DFT results

formula; symmetry; system; theory; remark; result; lab value
InSbSe₃; -; ultrathin sheet; DFT (PBEsol); -; "lattice constant a 3.946 Å; lattice constant b 6.870 Å; mean distance to the nearest neighbour 2.747 Å; height between the outermost atoms 6.702 Å"; -
Zr₂PtAg; #123; -; PET-OMat-S (machine-learned potential); -; formation energy -0.49 eV/atom; -
Ca₂CdH₆; #139; -; PET-OMAD-S (machine-learned potential); -; lowest optical phonon at the zone centre (negative if imaginary) -305.4 cm⁻¹; -
Mg₂SiMoO₇; #8; -; DFT (PBEsol); -; formation energy -2.58 eV/atom; -
WRu₁₁; #155; -; GFN1-xTB (tight binding); -; "shear modulus (Hill average) 143.8 GPa; Young's modulus (Hill average) 354.1 GPa; elastic constant C11 412.1 GPa; elastic constant C12 127.3 GPa; elastic constant C13 111.1 GPa; elastic constant C33 455.7 GPa"; -
Ti₃O₅; #12; (100) biaxial strain, ε = -0.5%; SCAN; doubtful; density of states within about 0.4 eV of the Fermi level 0.383 states/eV per atom; -
LaPd₅; #191; (0001) biaxial strain, ε = +1.5%; r2SCAN meta-GGA; doubtful; energy relative to the unstrained cell 5.493 meV/atom; -
YPt₂InAs; #129; in the unit cell of YPt₂InSb; DFT (PBEsol); -; density of states within about 0.2 eV of the Fermi level 0.621 states/eV per atom; -
ordered In₀.₅Al₀.₅P; #115; +1.6% biaxial strain parallel to (001), zero out-of-plane strain; DFT (PBE); -; calculated smallest direct gap 1.397 eV; In0.5Al0.5P (alloy, F-43m): smallest direct gap = 2.61 eV (film, 6e+17 carriers per cm³, p-type cladding layer in laser structure, photoreflectance)
Ir2PtNiSi4; Pm; -0.8% biaxial strain in the (100) plane; DFT (PBE); -; "density of states within about 0.2 eV of the Fermi level 0.229 states/eV per atom; mean in-plane stress, positive in tension -2.679 GPa"; -
CuInO₂; #156; -; r²SCAN+D3(BJ)-ATM; -; "density of states within about 0.2 eV of the Fermi level 0.402 states/eV per atom; mean Fermi velocity 1.986 10⁵ m/s"; -
ordered CdSe₀.₅Te₀.₅; #156; (0001) biaxial strain, ε = +3%; bond-order (force field); -; "energy relative to the unstrained cell 14.05 meV/atom; mean in-plane stress, positive in tension 2.344 GPa"; -
PtCoB₂; #119; -; DFT (PBE); -; "density 12.17 g/cm³; mean distance to the nearest neighbour 1.997 Å; lattice constant a 3.166 Å; lattice constant c 15.00 Å; mean distance from the Pt site to its 7 nearest neighbours 2.351 Å"; -
ReFePt₂; #47; -; DFT (PBE); not the ground state; net magnetic moment 0.00 μB/atom; -
IrCo₃Si₄; #146; -; GFN1-xTB (tight binding); -; bulk modulus 172 GPa; -
Sr₂ZrSnO₆; #87; -0.8% strain applied along the [001] axis; MACE-MPA-0 (machine-learned potential); -; "energy relative to the unstrained cell 0.723 meV/atom; uniaxial stress, positive in tension -2.088 GPa"; -
PbCd₃Se₂Te₂; #160; -; DFT (PBE); -; "lattice constant a 4.274 Å; lattice constant c 41.92 Å; density 7.194 g/cm³; mean distance to the nearest neighbour 2.970 Å"; -
MgZn3S4; Pm-3m; at 5 GPa; DFT (PBEsol); -; "lattice constant a 4.981 Å; density 4.685 g/cm³; mean distance to the nearest neighbour 2.490 Å; shortest distance from S to its first shell of neighbours 2.490 Å; longest distance from S to its first shell of neighbours 2.490 Å; change in volume -4.715 %"; -
CaTa2O6; P42/mnm; +2.4% biaxial strain in the (100) plane; DFT (PBE); -; mean in-plane stress, positive in tension 6.526 GPa; -
Ti₃Pd₄NiSi₈; #6; -1.5% strain applied along the [100] axis; PET-OMat-S (machine-learned potential); -; "energy relative to the unstrained cell 1.235 meV/atom; uniaxial stress, positive in tension -1.824 GPa"; -
TiW₂; #164; -; DFT (PBEsol); -; "density of states within about 0.2 eV of the Fermi level 1.044 states/eV per atom; mean Fermi velocity 3.790 10⁵ m/s; Drude plasma energy (mean over directions) 6.078 eV; Drude plasma energy (in the basal plane) 6.183 eV; Drude plasma energy (along c) 5.863 eV; resistivity times mean free path, ρλ (mean over directions) 6.671 10⁻¹⁶ Ω m²"; -
ordered In₀.₂Ga₀.₄Al₀.₄As; #8; (001) biaxial strain, ε = +1%; DFT (PBE); -; "hole mass (harmonic mean over directions) 0.093 m_e; energy relative to the unstrained cell 1.646 meV/atom; mean in-plane stress, positive in tension 1.096 GPa"; -
MgGeNP; P3m1; -; r2SCAN meta-GGA; -; hole mass (harmonic mean over directions) 0.355 m_e; -
6H-Ba₄Ta₂O₉; #176; (0001) biaxial strain, ε = +1.2%; DFT (PBEsol); without LO-TO splitting; highest zone-center phonon frequency 779 cm-1; -
Pb₂InNbO₆; #38; -; DFT (PBEsol); -; calculated smallest direct gap 2.855 eV; -
ordered Nb₀.₇₅Ta₀.₂₅O₂; #21; -; LAK; doubtful: the average over energy may be far from the value at the Fermi level itself, and can even change the other way; density of states within about 0.4 eV of the Fermi level 0.170 states/eV per atom; -
MgCu₂O₃; #99; -; DFT-LDA; doubtful; density of states within about 0.4 eV of the Fermi level 0.309 states/eV per atom; -
CrCoBr4; Cmmm; at 2 GPa; RPBE; -; "density of states within about 0.2 eV of the Fermi level 0.657 states/eV per atom; spin polarisation near the Fermi level 100 %; largest spin moment on one atom 3.539 μB"; -
ordered Na₀.₅Li₀.₅SbF₆; #166; (10-10) biaxial strain, ε = +1.6%; DFT (PBE); -; calculated smallest direct gap 4.722 eV; -
Ti₃GeO₈; #156; (11-20) biaxial strain, ε = +1%; DFT (PBEsol); -; volume 23.7 Å³/atom; -
ordered Sc₀.₅Al₀.₅BN₂; #111; -; GW (G0W0 from PBE); -; calculated band gap 3.25 eV; -
VCr₂MoN₄; #25; -; PW91; -; calculated band gap 0.00 eV; -